{"formula": "hcp copper", "sg": "No. 194", "xc": "r2SCAN", "average DOS within approximately ±0.2 eV of the Fermi level [states/eV per atom]": 0.304, "⟨vF⟩ [10⁵ m/s]": 10.19}
{"formula": "α-molybdenum diboride", "sg": "No. 191", "case": "(112̄0) facet, 4.5 Å film", "xc": "PBEsol", "average DOS within approximately ±0.2 eV of the Fermi level [states/eV per atom]": 0.602}
{"formula": "CrTiSb₂", "case": "(101̄0)-cut slab, about 14 Å thick, with Bi for the outermost Sb", "xc": "PBEsol", "average DOS within approximately ±0.2 eV of the Fermi level [states/eV per atom]": 0.562, "spin polarization ratio near the Fermi energy [%]": -2.95, "largest atomic spin magnetic moment [μ_B]": 2.861}
{"formula": "hexagonal SnGaAg₂", "sg": "No. 187", "case": "(112̄0) facet, 4.8 Å film", "xc": "PBE", "average DOS within approximately ±0.2 eV of the Fermi level [states/eV per atom]": 0.442}
{"formula": "TaNbC", "sg": "P3m1", "case": "(11-20) surface, 6.2 Å film", "xc": "PBE", "average DOS within approximately ±0.2 eV of the Fermi level [states/eV per atom]": 0.889}
{"formula": "3R-niobium(IV) sulfide", "sg": "No. 160", "case": "free-standing 2D crystal, 1 layer", "xc": "LDA", "average DOS within approximately ±0.2 eV of the Fermi level [states/eV per atom]": 0.910}
{"formula": "CuInSe2", "sg": "R3m", "xc": "PBE", "average DOS within approximately ±0.2 eV of the Fermi level [states/eV per atom]": 0.151, "⟨vF⟩ [10⁵ m/s]": 2.864}
{"formula": "monoclinic AlBP₂", "sg": "No. 12", "xc": "PBEsol", "average DOS within approximately ±0.2 eV of the Fermi level [states/eV per atom]": 0.087}